First-principles data

ion-pair production in the gas phase (e + H2NCH2CH2NH2 → NH2CHCH2NH2⁺ + H⁻ + e), parent molecule: ethylenediamine by B2GP-PLYP-D3(BJ)//ωB97X-D3(BJ) (remark: not checked against measurements) → thermochemical reaction threshold ΔE(0 K) 8.63 eV
the reaction Ru(C6H6)(chd)* → Ru(C6H6)* + chd* on Al-terminated RuAl(100), chd: 1,3-cyclohexadiene by RPBE//rev-vdW-DF2 (remark: this method puts whole depositions too far uphill) → reaction energy with each species adsorbed separately -2.19 eV
bare CoSi2(111), ending in a Si-Co-Si trilayer, surface Co atom (bonded to 7 Si, and to Al of the adsorbate; 0.5 Å below the adsorbate-free surface's top heavy atom) beside reacted AlH3(NMe3) (split into C3H11AlN (on Co and Si) and H (on Co)), coverage 0.91 per nm² by r2SCAN on r2SCAN+rVV10 geometries (remark: other products may be lower) → Co Bader charge (ground state) -1.56 e, final-state Bader charge of Co, including the core-hole charge -1.19 e
aqueous reaction of the F⁻ ion with B(OH)F-OSi(OH)3 (a cluster representing borosilicate glass) that breaks the B-O bond, associative alternative to the lowest reaction path identified, at 1 M etchant with 3 more explicit waters by PBE0-D3(BJ)/SMD//B3LYP-D4 (remark: this method missed its lab check) → effective activation Gibbs energy at 25 °C (maximum rise above the lowest preceding minimum, reactants included) 93.3 kJ mol⁻¹
regular Al-O bond near the interface of amorphous Al2O3 on bixbyite In2O3(001), 0.4 Å into the amorphous Al2O3 from interface 1, total charge 0, reaction: Al-O + H2O → Al-OH + H-O by HISS (remark: one path at one site in one model; the bonds that change differ from those named; an end point may not be fully relaxed; not checked against measurements) → energy of the transition state with respect to the neutral site plus free H2O 1.50 eV, final-state energy relative to the isolated neutral site and gas-phase H2O 0.60 eV
gas-phase reaction Al(CH3CH(CH3)O)(CH3)2 + Si(OCH3)(OSiH3)3 → Al(OSi(OSiH3)3)(CH3CH(CH3)O)(CH3) + C2H6, second reactant: a molecular model of a methoxy group; surface modeled: silica by ωB97M-V//ωB97X-D3(BJ) (remark: not checked against measurements; the new group bends back onto the metal, which a surface may not allow) → ΔH_rxn at 298 K -222.0 kJ mol⁻¹, reaction Gibbs free energy (T = 100 °C, p = 1 bar) -181.6 kJ mol⁻¹, reaction Gibbs free energy (T = 200 °C, p = 1 bar) -172.2 kJ mol⁻¹, reaction Gibbs free energy (T = 300 °C, p = 1 bar) -162.9 kJ mol⁻¹, reaction Gibbs free energy (T = 400 °C, p = 1 bar) -153.8 kJ mol⁻¹
gas-phase dissociation TiCl3(NEtMe) → TiCl3 + NEtMe by r2SCAN-D4//ωB97X-D3(BJ) (remark: not checked against measurements) → BDE(0 K) 3.18 eV
GaN:Si (P6₃mc) with [Si] = 9.2×10²⁰ cm⁻³ (2.08% of N sites), periodically repeated neutral dopants, lattice constants fixed at the undoped r2SCAN values, no SOC by TASK on r2SCAN geometries (remark: not checked against measurements; the valence band edge is ill-defined) → calculated average position of the spin-minority impurity-derived gap band with respect to the valence band top 0.96 eV, calculated lower edge of the minority-spin impurity band in the gap relative to the VBM 0.75 eV, calculated upper edge of the minority-spin impurity band in the gap, measured from the valence band maximum 1.12 eV, filling fraction of the minority-spin dopant-induced band in the bandgap 67 %, Si contribution to the minority-spin impurity band in the band gap 22 %, fraction of the minority-spin in-gap impurity band localized on the nearest neighbors of Si 27 %